ZnAl<sub>2</sub>O<sub>4</sub> spinel (Fd-3m, #227) by r2SCAN+D4 => highest zone-centre vibration of the computed cell 788.0 cm⁻¹